Relaxed structures from a DFT study of Au on Ga's site at the Ga core of the Frank partial of vacancy type in GaAs (F-43m)

They can include metastable forms and reference structures, such as a clean host or a free molecule. Learned potentials proposed many of the starting structures, and made any amorphous part.

The defect in the dipole's cell (As308AuGa307), relaxed in r2SCAN:
616
Lattice="21.3215 -21.2769 -1.8854 20.0624 21.2769 1.9412 0 0 16.0337" pbc="T T T"
As 23.972 -11.871 0.046
Ga 26.292 -11.028 0.023
As 26.295 -8.564 0.025
Ga 21.69 -7.76 0.045
Ga 28.541 -7.557 -0.005
As 33.061 -7.427 0.033
Ga 7.863 -6.647 0.043
As 21.692 -5.316 0.042
As 28.471 -5.12 0.001
Ga 23.989 -4.543 0.021
As 7.913 -4.177 0.03
Ga 10.275 -3.622 -0.034
Ga 3.356 -2.961 0.03
As 24.1 -2.114 0.001
Ga 26.392 -1.269 -0.024
As 3.503 -0.475 0.041
As 37.734 -0.353 0.049
As 19.114 -18.342 0.093
Ga 21.5 -17.579 0.093
As 21.587 -15.117 0.071
Ga 23.944 -14.335 0.057
Ga 16.95 -14.099 0.077
As 16.998 -11.636 0.069
Ga 19.343 -10.951 0.062
Ga 12.426 -10.41 0.077
As 19.37 -8.502 0.058
As 12.44 -7.954 0.088
Ga 14.807 -7.393 0.056
Ga 35.273 -6.246 0.055
As 14.839 -4.961 0.057
Ga 17.184 -4.329 0.061
Ga 30.522 -3.773 0.109
As 35.281 -3.72 0.052
Ga 37.645 -2.848 0.057
As 17.238 -1.91 0.084
Ga 19.552 -1.176 0.062
Ga 12.699 -0.595 0.09
Ga 14.953 2.121 0.212
Au 29.57 -1.492 0.913
As 12.598 1.738 0.865
Ga 9.471 7.574 1.784
As 7.361 6.185 1.936
As 14.091 7.664 1.923
As 9.532 10.036 1.874
As 16.307 11.029 1.95
Ga 11.679 11.351 1.911
Ga 27.46 -14.289 2.032
As 27.47 -11.785 2.036
Ga 29.679 -10.615 2.007
As 22.814 -8.613 2.049
As 29.742 -8.143 2.023
Ga 25.118 -7.812 2.035
Ga 31.865 -6.776 2.035
As 25.071 -5.377 2.038
Ga 27.321 -4.521 2.049
As 4.506 -3.842 2.032
Ga 6.894 -3.171 2.033
Ga 23.004 -1.261 2.021
As 7.175 -0.657 2.021
Ga 4.818 0.315 2.02
Ga 31.933 1.026 2.006
As 23.001 1.167 2.034
Ga 25.318 1.923 2.017
As 4.972 2.817 2.009
As 32.176 3.501 2.04
Ga 7.378 3.606 2.016
Ga 34.558 4.04 2.031
As 25.314 4.335 2.02
As 18.538 4.522 2.04
Ga 27.663 4.892 2.012
Ga 20.828 5.296 2.021
As 34.658 6.523 2.015
As 27.73 7.332 2.002
As 20.847 7.736 1.991
Ga 30.103 7.853 2.008
Ga 23.163 8.469 1.995
Ga 16.338 8.586 1.961
As 30.121 10.311 1.999
As 23.188 10.913 1.982
Ga 25.529 11.591 1.988
Ga 18.615 11.864 1.964
As 25.562 14.041 1.978
As 18.638 14.32 1.956
Ga 20.979 15.1 1.966
As 21.047 17.56 1.959
As 22.685 -18.409 2.102
Ga 17.945 -17.492 2.097
As 25.12 -15.148 2.065
As 18.063 -15.015 2.081
Ga 20.422 -14.285 2.077
As 20.469 -11.825 2.066
As 13.544 -11.338 2.071
Ga 22.803 -11.064 2.053
Ga 15.896 -10.718 2.073
As 15.917 -8.268 2.072
As 8.955 -7.575 2.054
Ga 18.263 -7.624 2.064
Ga 11.304 -6.969 2.062
As 18.286 -5.187 2.066
As 11.319 -4.484 2.067
Ga 20.6 -4.456 2.052
As 31.892 -4.223 2.063
Ga 13.726 -4.115 2.063
Ga 34.081 -2.892 2.054
As 27.468 -2.119 2.066
As 20.69 -2.021 2.051
As 13.699 -1.72 2.07
Ga 16.076 -1.075 2.074
As 34.11 -0.286 2.051
Ga 38.968 0.456 2.053
As 16.255 1.317 2.087
Ga 18.524 2.091 2.055
Ga 13.993 5.269 2.123
As 11.569 4.751 2.535
As 12.743 1.5 3.381
As 10.848 6.89 3.66
Ga 12.894 8.29 3.903
As 12.887 10.726 3.921
As 15.148 14.256 3.943
As 17.507 17.598 3.95
As 19.981 20.874 3.949
Ga 26.272 -11.047 4.046
As 26.274 -8.59 4.045
As 12.443 -7.941 4.044
Ga 28.511 -7.602 4.042
As 33.066 -7.442 4.038
As 28.494 -5.209 4.044
Ga 3.357 -2.965 4.029
As 24.087 -2.117 4.048
Ga 29.567 -1.697 4.036
Ga 19.555 -1.169 4.043
As 3.508 -0.48 3.999
Ga 1.172 0.394 3.996
As 30.557 0.505 4.015
Ga 35.388 0.519 4.046
As 26.41 1.139 4.046
Ga 21.868 2.009 4.039
Ga 15.04 2.115 4.022
As 8.555 2.612 4.043
As 35.628 3.049 4.038
Ga 3.753 3.65 3.995
As 21.919 4.444 4.031
Ga 24.229 5.176 4.036
Ga 17.432 5.347 4.041
As 31.211 6.938 4.023
Ga 33.575 7.479 4.022
As 24.274 7.608 3.999
As 17.439 7.78 3.985
Ga 26.616 8.255 3.985
Ga 19.737 8.582 3.996
As 26.642 10.693 3.986
As 19.749 11.031 3.975
Ga 29.014 11.241 4
Ga 15.131 11.777 3.952
Ga 22.077 11.789 3.983
As 22.121 14.247 3.973
Ga 24.474 14.96 3.983
Ga 17.469 15.13 3.957
Ga 19.877 18.397 3.958
As 19.115 -18.346 4.104
Ga 21.5 -17.586 4.108
As 21.583 -15.123 4.084
Ga 23.938 -14.346 4.074
Ga 16.943 -14.11 4.083
As 23.958 -11.883 4.061
As 16.997 -11.645 4.074
Ga 19.342 -10.954 4.071
Ga 12.433 -10.395 4.06
As 19.371 -8.504 4.067
Ga 21.693 -7.761 4.058
Ga 14.807 -7.372 4.082
Ga 7.856 -6.644 4.059
Ga 35.277 -6.253 4.056
As 21.693 -5.316 4.059
As 14.831 -4.934 4.09
Ga 23.991 -4.55 4.057
Ga 17.181 -4.324 4.071
As 7.897 -4.169 4.062
Ga 30.542 -3.892 4.063
As 35.286 -3.728 4.053
Ga 37.648 -2.848 4.067
As 17.239 -1.905 4.058
Ga 26.353 -1.239 4.126
Ga 12.701 -0.786 4.128
As 37.731 -0.353 4.058
Ga 8.247 0.109 4.145
As 19.564 1.262 4.083
As 28.742 4.105 4.051
As 15.169 4.509 4.083
Ga 31.127 4.483 4.052
Ga 10.264 -3.646 4.173
Ga 11.028 3.093 4.248
As 10.348 -1.226 4.811
Ga 28.626 1.813 4.806
Ga 9.557 7.333 5.783
As 9.595 9.887 5.826
As 7.349 6.147 5.898
As 13.992 7.534 5.936
Ga 11.678 11.327 5.92
Ga 27.495 -14.315 6.046
As 27.488 -11.81 6.036
Ga 29.717 -10.675 5.959
As 29.779 -8.2 6.01
Ga 31.888 -6.776 6.046
Ga 27.402 -4.38 6.048
As 4.469 -3.858 6.042
Ga 22.95 -1.266 6.044
As 34.135 -0.333 6.047
Ga 4.67 0.335 6.029
Ga 31.933 0.865 6.037
As 22.945 1.162 6.044
Ga 25.228 1.905 6.037
As 4.955 2.818 5.998
As 32.158 3.406 6.038
Ga 7.378 3.598 6.016
Ga 34.53 4.018 6.039
As 25.343 4.333 6.029
Ga 27.673 5.049 6.031
Ga 20.811 5.287 6.036
As 34.649 6.506 6.028
As 27.712 7.446 6.016
As 20.858 7.729 5.996
Ga 30.105 7.879 6.02
Ga 16.25 8.518 5.979
Ga 23.172 8.47 6.001
As 30.13 10.332 6.009
As 23.189 10.913 5.989
As 16.282 10.982 5.961
Ga 25.534 11.572 5.997
Ga 18.593 11.84 5.975
As 25.561 14.027 5.99
As 18.628 14.304 5.964
Ga 20.971 15.09 5.973
As 21.046 17.554 5.963
As 22.698 -18.41 6.114
Ga 17.94 -17.491 6.103
As 25.139 -15.152 6.074
As 18.06 -15.012 6.09
Ga 20.42 -14.279 6.085
As 20.474 -11.816 6.076
As 13.532 -11.321 6.077
Ga 22.808 -11.046 6.065
Ga 15.892 -10.733 6.078
As 22.834 -8.588 6.062
As 15.916 -8.289 6.074
Ga 25.143 -7.767 6.05
As 8.969 -7.58 6.061
Ga 18.258 -7.63 6.072
Ga 11.353 -7.096 6.076
As 25.145 -5.316 6.052
As 18.277 -5.196 6.073
As 11.405 -4.668 6.081
Ga 20.588 -4.463 6.062
As 31.887 -4.263 6.061
Ga 13.738 -4.011 6.096
Ga 6.835 -3.172 6.063
Ga 34.075 -2.941 6.057
As 20.64 -2.029 6.059
As 27.757 -1.956 6.066
As 13.847 -1.566 6.135
Ga 16.194 -1.03 6.076
As 6.925 -0.641 6.082
Ga 38.976 0.451 6.063
As 16.054 1.374 6.128
Ga 18.389 2.109 6.072
As 18.508 4.535 6.065
Ga 13.897 5.083 6.07
As 12.109 3.438 6.381
As 10.379 -1.19 7.338
Ga 28.614 1.812 7.281
As 10.705 6.868 7.84
Ga 12.826 8.213 7.932
As 12.868 10.678 7.932
Ga 26.287 -11.044 8.043
As 26.289 -8.587 8.047
Ga 28.536 -7.62 8.024
As 28.513 -5.214 8.033
As 7.912 -4.176 8.047
Ga 10.275 -3.621 7.983
Ga 3.355 -2.962 8.047
As 24.084 -2.113 8.039
Ga 8.334 0.205 7.961
Ga 1.173 0.394 8.034
As 30.537 0.484 8.038
As 26.396 1.14 8.032
As 19.565 1.259 8.046
Ga 21.866 2.013 8.05
As 8.588 2.82 8.043
As 35.623 3.042 8.041
Ga 3.773 3.649 8.004
As 28.737 4.108 8.019
As 21.922 4.447 8.037
Ga 31.125 4.469 8.026
Ga 24.228 5.183 8.016
As 31.21 6.929 8.021
Ga 33.568 7.49 8.025
As 24.27 7.613 8.014
As 17.446 7.781 7.981
Ga 26.611 8.26 8.038
Ga 19.743 8.578 7.991
As 26.638 10.694 8.015
As 19.748 11.027 7.981
Ga 29.008 11.241 8.012
Ga 15.109 11.762 7.956
Ga 22.075 11.783 7.991
As 15.14 14.248 7.951
As 22.11 14.239 7.982
Ga 24.461 14.947 7.989
Ga 17.464 15.126 7.964
As 17.51 17.597 7.958
Ga 19.884 18.399 7.966
As 20.007 20.876 7.957
As 19.114 -18.344 8.106
Ga 21.499 -17.581 8.109
As 21.585 -15.119 8.088
Ga 23.941 -14.34 8.075
Ga 16.945 -14.105 8.093
As 23.968 -11.878 8.064
As 16.997 -11.64 8.086
Ga 19.342 -10.952 8.079
Ga 12.425 -10.41 8.094
As 19.372 -8.502 8.076
As 12.439 -7.954 8.105
Ga 21.693 -7.757 8.066
Ga 14.806 -7.393 8.073
As 33.07 -7.449 8.055
Ga 7.862 -6.647 8.06
Ga 35.275 -6.258 8.07
As 21.698 -5.313 8.063
As 14.835 -4.962 8.073
Ga 23.998 -4.545 8.054
Ga 17.178 -4.329 8.078
Ga 30.548 -3.871 8.062
As 35.283 -3.733 8.068
Ga 37.643 -2.851 8.073
As 17.224 -1.909 8.095
Ga 29.521 -1.702 8.13
Ga 19.533 -1.172 8.07
Ga 26.355 -1.243 8.059
Ga 12.698 -0.593 8.106
As 3.505 -0.477 8.058
As 37.721 -0.356 8.064
Ga 35.37 0.512 8.059
As 15.109 4.529 8.115
Ga 17.389 5.35 8.076
Ga 14.954 2.124 8.229
Ga 10.732 4.358 8.159
As 12.599 1.739 8.883
Ga 9.472 7.566 9.803
As 14.085 7.671 9.942
As 9.535 10.024 9.893
Ga 11.682 11.34 9.931
Ga 27.461 -14.292 10.05
Ga 29.687 -10.624 10.03
As 29.764 -8.163 10.044
Ga 27.406 -4.381 10.03
As 4.506 -3.842 10.05
Ga 6.894 -3.171 10.05
As 27.71 -1.953 10.045
Ga 22.951 -1.25 10.031
As 7.176 -0.657 10.038
Ga 4.819 0.313 10.037
Ga 31.881 0.977 10.04
As 4.972 2.815 10.026
As 32.161 3.462 10.043
Ga 7.378 3.604 10.033
Ga 34.543 4.026 10.041
As 25.302 4.35 10.039
Ga 27.65 4.907 10.048
Ga 20.828 5.297 10.042
As 7.361 6.18 9.954
As 34.651 6.513 10.029
As 27.727 7.342 10.027
As 20.846 7.737 10.01
Ga 30.102 7.854 10.027
Ga 23.163 8.469 10.017
Ga 16.336 8.587 9.979
As 30.121 10.312 10.017
As 23.188 10.914 10.001
As 16.303 11.029 9.968
Ga 25.529 11.59 10.01
Ga 18.612 11.863 9.982
As 25.562 14.04 9.997
As 18.635 14.319 9.974
Ga 20.977 15.098 9.984
As 21.046 17.558 9.977
As 22.685 -18.409 10.118
Ga 17.947 -17.49 10.109
As 25.12 -15.15 10.082
As 18.065 -15.012 10.096
Ga 20.426 -14.279 10.093
As 20.477 -11.816 10.082
As 27.474 -11.791 10.054
As 13.542 -11.343 10.087
Ga 22.813 -11.047 10.07
Ga 15.893 -10.721 10.089
As 22.836 -8.59 10.065
As 15.914 -8.271 10.088
Ga 25.145 -7.766 10.051
As 8.954 -7.576 10.072
Ga 18.259 -7.626 10.08
Ga 11.303 -6.97 10.079
Ga 31.89 -6.772 10.062
As 25.146 -5.317 10.051
As 18.28 -5.19 10.081
As 11.317 -4.485 10.084
Ga 20.592 -4.457 10.066
As 31.894 -4.267 10.063
Ga 13.724 -4.116 10.08
Ga 34.061 -2.928 10.066
As 20.653 -2.02 10.058
As 13.696 -1.72 10.087
Ga 16.071 -1.073 10.091
As 34.082 -0.306 10.055
Ga 38.97 0.452 10.062
As 22.989 1.176 10.053
As 16.255 1.319 10.105
Ga 25.305 1.944 10.054
Ga 18.524 2.093 10.075
As 18.537 4.523 10.058
Ga 13.992 5.274 10.142
As 11.57 4.751 10.553
As 12.743 1.5 11.399
As 10.849 6.889 11.681
Ga 12.89 8.296 11.928
Ga 28.509 -7.584 12.032
As 28.504 -5.192 12.036
Ga 23.987 -4.546 12.047
Ga 30.54 -3.849 12.04
Ga 3.356 -2.965 12.045
As 24.035 -2.117 12.026
As 3.508 -0.48 12.016
Ga 1.171 0.394 12.011
Ga 35.4 0.518 12.034
Ga 15.04 2.116 12.04
As 35.63 3.048 12.046
Ga 3.753 3.649 12.011
As 31.209 6.924 12.035
Ga 33.572 7.473 12.036
As 24.274 7.607 12.022
As 17.437 7.781 12.003
Ga 26.617 8.249 12.016
Ga 19.736 8.582 12.015
As 12.88 10.734 11.952
As 26.643 10.688 12.009
As 19.748 11.031 11.993
Ga 29.013 11.24 12.018
Ga 15.128 11.778 11.972
Ga 22.076 11.789 12.002
As 22.119 14.246 11.991
As 15.143 14.255 11.967
Ga 24.473 14.96 12.001
Ga 17.465 15.128 11.976
As 17.503 17.596 11.968
Ga 19.874 18.395 11.975
As 19.982 20.872 11.962
As 19.114 -18.343 12.118
Ga 21.5 -17.584 12.123
As 21.583 -15.121 12.1
Ga 23.939 -14.344 12.089
Ga 16.946 -14.108 12.099
As 23.96 -11.88 12.077
As 16.997 -11.644 12.09
Ga 19.342 -10.954 12.086
Ga 26.273 -11.042 12.057
Ga 12.431 -10.4 12.076
As 26.278 -8.584 12.056
As 19.37 -8.505 12.082
As 12.441 -7.945 12.06
Ga 21.692 -7.761 12.069
Ga 14.804 -7.374 12.098
As 33.053 -7.422 12.089
Ga 7.856 -6.644 12.076
Ga 35.27 -6.251 12.081
As 21.691 -5.319 12.066
As 14.828 -4.937 12.106
Ga 17.177 -4.326 12.086
As 7.897 -4.17 12.079
As 35.275 -3.728 12.075
Ga 37.64 -2.85 12.083
As 17.23 -1.906 12.075
Ga 26.298 -1.278 12.057
Ga 19.542 -1.168 12.061
Ga 12.703 -0.786 12.148
As 37.738 -0.356 12.063
As 30.562 0.475 12.054
As 26.405 1.113 12.052
As 19.564 1.262 12.104
Ga 21.869 2.009 12.065
As 8.555 2.611 12.061
As 28.74 4.08 12.069
As 21.918 4.444 12.053
As 15.168 4.511 12.101
Ga 31.124 4.464 12.058
Ga 24.228 5.176 12.064
Ga 17.432 5.347 12.061
Ga 10.264 -3.646 12.191
Ga 29.513 -1.694 12.196
Ga 8.248 0.108 12.163
Ga 11.027 3.093 12.265
As 10.35 -1.227 12.83
Ga 28.629 1.781 12.82
Ga 9.558 7.335 13.806
As 7.35 6.148 13.917
As 9.597 9.889 13.854
Ga 29.711 -10.656 13.977
As 29.764 -8.169 14.02
Ga 27.36 -4.365 13.999
As 27.648 -1.963 13.963
Ga 22.945 -1.272 14.05
Ga 4.669 0.336 14.046
Ga 32.024 0.871 13.996
As 4.955 2.819 14.015
As 32.17 3.41 14.048
Ga 7.378 3.599 14.034
As 25.349 4.315 14.049
As 34.652 6.508 14.042
As 27.717 7.414 14.04
As 13.992 7.534 13.956
As 20.858 7.728 14.015
Ga 30.105 7.869 14.033
Ga 16.25 8.519 13.997
Ga 23.172 8.469 14.022
As 30.127 10.324 14.024
As 23.189 10.912 14.008
As 16.281 10.983 13.98
Ga 11.673 11.344 13.958
Ga 25.533 11.572 14.015
Ga 18.592 11.841 13.993
As 25.561 14.027 14.008
As 18.626 14.304 13.982
Ga 20.97 15.091 13.99
As 21.044 17.554 13.98
As 22.697 -18.407 14.131
Ga 17.944 -17.488 14.12
As 25.139 -15.149 14.09
As 18.063 -15.01 14.107
Ga 20.422 -14.279 14.102
Ga 27.495 -14.309 14.063
As 20.474 -11.816 14.092
As 27.487 -11.8 14.05
As 13.532 -11.323 14.094
Ga 22.807 -11.047 14.081
Ga 15.892 -10.734 14.094
As 22.829 -8.592 14.075
As 15.915 -8.29 14.09
Ga 25.135 -7.77 14.058
As 8.969 -7.582 14.077
Ga 18.257 -7.631 14.086
Ga 11.353 -7.097 14.092
Ga 31.849 -6.721 14.084
As 25.123 -5.325 14.052
As 18.276 -5.197 14.087
As 11.405 -4.669 14.098
Ga 20.588 -4.464 14.072
As 31.829 -4.155 14.109
Ga 13.739 -4.013 14.114
As 4.469 -3.857 14.058
Ga 6.835 -3.172 14.08
Ga 34.07 -2.921 14.078
As 20.636 -2.031 14.073
Ga 16.198 -1.032 14.099
As 6.925 -0.641 14.099
As 34.196 -0.328 14.051
Ga 38.976 0.454 14.074
As 22.96 1.156 14.063
As 16.055 1.372 14.146
Ga 25.253 1.883 14.056
Ga 18.39 2.107 14.092
Ga 34.539 4.022 14.05
As 18.509 4.533 14.084
Ga 27.687 5.008 14.064
Ga 13.896 5.084 14.088
Ga 20.812 5.285 14.057
As 13.85 -1.567 14.155
As 12.107 3.44 14.398
Ga 28.697 1.704 15.301
As 10.38 -1.191 15.356
As 10.706 6.868 15.86
Ga 8.334 0.204 15.978
As 30.726 0.412 16.011
As 26.439 1.113 16.048
Ga 3.773 3.651 16.021
As 28.76 4.032 16.041
Ga 31.133 4.467 16.044
Ga 24.234 5.171 16.033
As 31.21 6.926 16.035
Ga 33.569 7.487 16.041
As 24.273 7.604 16.03
As 17.447 7.78 15.997
Ga 12.827 8.212 15.953
Ga 19.743 8.579 16.008
As 12.871 10.678 15.955
As 26.639 10.689 16.03
As 19.749 11.027 15.998
Ga 29.008 11.238 16.027
Ga 15.111 11.765 15.976
Ga 22.075 11.785 16.008
As 22.111 14.24 15.998
As 15.139 14.251 15.973
Ga 24.46 14.95 16.005
Ga 17.464 15.127 15.983
As 17.507 17.599 15.975
Ga 19.882 18.4 15.982
As 20.006 20.878 15.972
Ga 1.17 0.396 16.052
Ga 35.393 0.524 16.082
As 19.571 1.255 16.064
Ga 21.873 2.005 16.064
As 8.588 2.82 16.061
As 35.628 3.052 16.059
As 21.926 4.44 16.055
As 15.109 4.525 16.131
Ga 17.388 5.349 16.093
Ga 26.614 8.253 16.051
Ga 10.73 4.357 16.177
